Calculations on ThCu4Au in F-43m with r²SCAN yield a net moment of 0.0 μB per atom.
Calculations on rocksalt gadolinium monotelluride with r²SCAN yield an energy of formation of -1.6 eV per atom.